Simulation summary

Task: estimate the RPBE result for Ni-substituting Ti at the [001] symmetric tilt Σ5 (210) grain boundary in CsCl-type NiAl (areal solute density 1/0.73 nm⁻²) (remark: not checked against measurements).
Answer: ΔE_seg for the lowest-energy segregation site, bulk NiAl substitutional reference (negative = attractive) -0.92 eV

Task: estimate the RPBE+D4 result for Mn substituting for Ni at the coincidence interface of NiAl(110) with two sheets of graphene (one solute in every 1.04 nm², 9:20 surface cells coincident, 30° twist, graphene lattice strained by 0.8% and -1.2%) (remark: not checked against measurements; an idealized interface, with no sites tried inside the graphene).
Answer: ΔE_seg for the lowest-energy segregation site, bulk NiAl substitutional reference (negative = attractive) -0.29 eV

Q: What does DFT (r2SCAN) give for substitutional Ru_Ni at the coincidence boundary between NiAl (110) and N-terminated wz-AlN (000-1) (Ni-site substitutional solute 2.9 Å off the interface plane, 1 solute per 0.93 nm², 8:11 surface-cell ratio, 12.4° in-plane rotation, AlN under 3.7% and -2.7% strain) (remark: not checked against measurements; an idealized interface, with no sites tried inside the AlN)?
A: The E_seg vs. substitutional solute in bulk NiAl (E_seg < 0: segregation favored) is -0.11 eV.

Task: estimate the DFT (r2SCAN) result for Ru_Ni at the CSL interface between NiAl(110) and bcc Ta(110) (one solute per 0.70 nm² of interface, lattice-matched at 2:3 surface cells with a 0° twist, mismatch strain of 0.1% and 0.1% taken up by Ta) (remark: not checked against measurements; an idealized interface, with no sites tried inside the Ta).
Answer: ΔE_seg for the lowest-energy segregation site, bulk NiAl substitutional reference (negative = attractive) -0.17 eV

Task: estimate the DFT (r2SCAN) result for the Mo_Ni substitutional defect at the coincidence interface between NiAl(110) and O-terminated SiO₂(0001) (α-quartz) (one solute per 1.74 nm² of interface, lattice-matched at 15:8 surface cells with a 30° twist, mismatch strain of 2.9% and 0.8% taken up by SiO₂) (remark: not checked against measurements; an idealized interface, with no sites tried inside the SiO2; the partner has distorted).
Answer: ΔE_seg for the lowest-energy segregation site, bulk NiAl substitutional reference (negative = attractive) -1.10 eV